(100) BaCdPF surface (P4/nmm, no. 129), 6.4 Å film by GGA-PBEsol → VBM depth below vacuum 3.74 eV
wurtzite magnesium monoxide (P6<sub>3</sub>mc, no. 186), neutral Mg<sub>i</sub> center, 36-atom cell by GGA-PBEsol → max. displacement of host atoms 0.788 Å
(10-10) ordered Mg<sub>0.5</sub>Zn<sub>0.5</sub>Se surface (P6<sub>3</sub>mc, no. 186), 3.5 Å film by GGA-PBEsol → electron affinity 3.48 eV
ZrV<sub>2</sub> (I4<sub>1</sub>/amd, no. 141), Hf<sub>Zr</sub> center, under -1.2% of biaxial strain in the (001) plane, 25% Hf by GGA-PBEsol → lattice constant a 5.068 Å, c-axis lattice parameter 7.417 Å, avg. dopant–NN distance (16 neighbors) 3.030 Å, relative change in mean atomic volume -0.276 %
Ba<sub>3</sub>Pb<sub>7</sub>Ge<sub>2</sub> (C2/m, no. 12) by GGA-PBE → heat of formation -0.35 eV per atom
(10-10) Li<sub>5</sub>Al<sub>4</sub> surface (P-3m1, no. 164), 7.7 Å film by PBE+D3(BJ) → DOS near E<sub>F</sub> (about ±0.2 eV) 0.345 states/eV per atom
ZrCoNiSi<sub>2</sub> (I-4m2, no. 119) by MACE-MPA-0 (machine-learned potential) → wavenumber of the lowest-lying optical phonon at the Brillouin zone centre (negative if imaginary) 140.8 1/cm
GeSi3 (P3m1), under -1.5% of biaxial strain in the (0001) plane by AM05 → computed largest E<sub>g</sub> near the Fermi energy 0.319 eV, computed HOMO-LUMO gap 0.319 eV